First-principles data

Compound & System & Theory & Remark & Result \\
\hline
Hdmap adsorbed on Al-terminated NiAl(100) & Hdmap: 1-dimethylamino-2-propanol & detailed balance with unit sticking on r2SCAN+rVV10//rev-vdW-DF2 & the same calculation in rev-vdW-DF2 missed its lab check on binding energies & log10 of the desorption rate constant in s⁻¹ at 200 °C 0.3; log10 of the desorption rate constant in s⁻¹ at 300 °C 3.5; log10 of the desorption rate constant in s⁻¹ at 400 °C 5.7 \\
the aqueous cleavage of the Al-N bond of AlCl2(H2O)-NHAl(OH)2(H2O) (a cluster model of AlN) by HF2⁻ & 3 further explicit waters, etchant at 1 mol/L, a path on which the metal first binds the new group & r2SCAN-D4/SMD//B3LYP-D4 & this method missed its lab check; the metal has fewer neighbors than in many solids, so may react far more easily than its film; the metal may hold too few waters; ωB97M-V's barriers on metals are below measured ones; forms with a further bridge, which can be much lower, were left out & Gibbs free energy barrier at 25 °C (largest rise from the reactants or any preceding minimum) 48.6 kJ/mol; log10 of the per-bond transition state theory rate in s⁻¹ at 25 °C in 1 M etchant 4.3 \\
NH$_{2}$/NH-terminated β-Si$_{3}$N$_{4}$(10$\bar{1}$0) (4.5 NH$_{2}$/nm², 4.5 NH/nm²) & etch step (*N)2SiF2 + HCl(g) → (*N)SiClF2 + *NH (HCl breaking the Si-N back bond; once the site has reacted with 1 HF), lateral cell size: 1.32 nm² & r2SCAN+rVV10 & - & energy of the highest occupied state of the initial slab, referenced to vacuum -4.94 eV; lowest unoccupied level of the slab relative to the vacuum level before reaction -0.83 eV; change in outward dipole moment per cell from the initial surface to the adsorbed products -0.07 e Å \\
sapphire (aluminum oxide) & vacancy–zinc complex (VAl–ZnAl), charge -2, spin 1, about C1 symmetry, nucleus: Al with 6 O at 1.83 to 1.99 Å, 1.92 Å from the atom with the most spin & r2SCAN on HSE06 geometries & - & ²⁷Al quadrupolar coupling constant 3.19 MHz; atomic spin population (Voronoi partitioning) -0.006 electrons \\